Pt5Se6Te4 (P-1), P substituting for Se (site 2 of 3), 1 in 12
functional: DFT-HSE06
mean density of states in a window of roughly ±0.4 eV centred on EF: 0.184 states/eV per atom

PtCoO2 (R-3m), Cu substituting for Pt, 1 in 7
functional: r2SCAN-L
remark: doubtful: the average over energy may be far from the value at the Fermi level itself, and can even change the other way
mean density of states in a window of roughly ±0.4 eV centred on EF: 0.175 states/eV per atom

RuTlOCl4, 2D slab
functional: DFT-r2SCAN
mean density of states in a window of roughly ±0.4 eV centred on EF: 0.433 states/eV per atom

V9MoW (Cm)
functional: DFT-PBEsol
mean density of states in a window of roughly ±0.4 eV centred on EF: 1.366 states/eV per atom
E_mix (ref. V9Mo2 and V9W2, both C2/m): 0.838 meV/atom

orthorhombic ordered Ni2Ge0.5Si0.5 (Pmn21, No. 31)
functional: DFT-r2SCAN
mean density of states in a window of roughly ±0.4 eV centred on EF: 0.415 states/eV per atom

Pt2AgIrCu4Al12 (Cm)
functional: BEEF-vdW
mean density of states in a window of roughly ±0.4 eV centred on EF: 0.203 states/eV per atom

hexagonal BaNi2Si (P63/mmc, No. 194), neutral Si vacancy, periodic cell with 32 atoms
functional: DFT (LDA)
mean density of states in a window of roughly ±0.4 eV centred on EF: 0.727 states/eV per atom

HfAsP (P4/nmm)
functional: optB88-vdW
mean density of states in a window of roughly ±0.4 eV centred on EF: 0.317 states/eV per atom